Simulation summary

Hf2Sn2S5Se3 in #6 by r2SCAN+D3(BJ) => ΔHf -1.09 eV/atom
Y2Pt2AsSb in #160 by PBE => ΔHf -1.17 eV/atom
NaSr2CBr in #99 by LDA (remark: doubtful: it includes the strain energy of another functional's geometry) => ΔHf -0.26 eV/atom
Cd3Sn2ZnO6 in #99 by r2SCAN (remark: doubtful: it includes the strain energy of another functional's geometry) => ΔHf -0.99 eV/atom
TiAl in #10 by r2SCAN+rVV10 (remark: doubtful: it includes the strain energy of another functional's geometry) => ΔHf -0.36 eV/atom; vs experiment: TiAl (L10 (γ), P4/mmm): formation enthalpy = -75.3 kJ/mol (298 K)
Co3NiGeSi3 in #6 by PBEsol => ΔHf -0.54 eV/atom
GdRhAg in Pnma by PBE+U => ΔHf -0.45 eV/atom
ordered Hf0.25Zr0.75Se2 in #65 by revTPSS (remark: doubtful: it includes the strain energy of another functional's geometry) => ΔHf -1.04 eV/atom
WN in #186 by LDA => ΔHf -0.45 eV/atom; vs experiment: WN (δ, WC-type, P-6m2): formation enthalpy = -24.5 kJ/mol (298 K)
AgSn in #221 by LDA => ΔHf 0.16 eV/atom
HfO2 in P42/nmc by PBE => ΔHf -3.41 eV/atom; vs experiment: HfO2 (phase not stated): formation enthalpy = -1094 kJ/mol
NaNbO2 in #166 by PBE => ΔHf -2.05 eV/atom
Ge2Ga2Te5 in P-3m1 by LDA (remark: doubtful: it includes the strain energy of another functional's geometry) => ΔHf -0.12 eV/atom
BiP in #186 by PBE+D3(BJ) => ΔHf 0.26 eV/atom
Ta2NbN3 in #189 by PBE => ΔHf -1.16 eV/atom
GdGaGe in #187 by MACE-MPA-0 (machine-learned potential) => ΔHf -0.64 eV/atom
In2GaAlO6 in #8 by SevenNet-0 (machine-learned potential) => ΔHf -1.93 eV/atom
SnSSe, two-dimensional (2D) nanosheet by revPBE => ΔHf -0.32 eV/atom
CoPtNi2 in Pmmm by r2SCAN (remark: doubtful: it includes the strain energy of another functional's geometry) => ΔHf -0.05 eV/atom
Al2InGaS6 in #146 by SevenNet-0+D3(BJ) (machine-learned potential) => ΔHf -0.89 eV/atom
In3AlB2N6 in #8 by PBEsol+D3(BJ) (remark: doubtful: it includes the strain energy of another functional's geometry) => ΔHf -0.17 eV/atom
Na2Mn3VO8 in #166 by PBEsol => ΔHf -1.89 eV/atom
Sn2Ge2Se3Te in #6 by LDA (remark: doubtful: it includes the strain energy of another functional's geometry) => ΔHf -0.23 eV/atom
NaPtGe3 in #107 by PET-OMat-S (machine-learned potential) => ΔHf -0.28 eV/atom
TiNiSi4 in P2/c by PW91 (remark: doubtful: it includes the strain energy of another functional's geometry) => ΔHf -0.23 eV/atom
Ca2ZrSnO6 in #123 by PBE (remark: doubtful: it includes the strain energy of another functional's geometry) => ΔHf -2.61 eV/atom
Ca3ZrHf2O9 in P4/mmm by SevenNet-0 (machine-learned potential) => ΔHf -3.22 eV/atom
Ta3Nb3CN5 in #99 by PET-OMat-S (machine-learned potential) => ΔHf -0.92 eV/atom
PdPtCu6 in #225 by vdW-DF-cx => ΔHf -0.11 eV/atom
Li2AgBi in #225 by RPBE => ΔHf -0.35 eV/atom
In2Ga3AlN6 in P3m1 by PET-OMat-S (machine-learned potential) => ΔHf -0.07 eV/atom
KTaO2S in #99 by LAK (remark: doubtful: it includes the strain energy of another functional's geometry) => ΔHf -2.46 eV/atom